1. InAl5As6 in R3, neutral As vacancy (site 4 of 4), 24-atom cell: SCAN0 (remark: doubtful) theoretical widest gap near the Fermi level 0.623 eV, net spin moment of the cell 1 μB
2. MgZr2In in P4/mmm, zinc-for-indium substitution (ZnIn), 1 in every 8 substituted: DFT-LDA (remark: doubtful: it includes the strain energy of another functional's geometry) substitution energy 0.65 eV
3. WAl, thin film exposing the (001) face, ca. 11 Å thick, outermost aluminum exchanged for gallium: MS-B86bl (remark: doubtful) density of states within about 0.2 eV of the Fermi level 0.540 states/eV per atom
4. Zr4Ti3Mn5V4 in I4mm: MACE-MPA-0 (machine-learned potential) highest zone-centre vibration of the computed cell 223.3 cm⁻¹, energy of mixing from ZrTi2V and ZrMn2V in the P4/mmm structure 41.00 meV/atom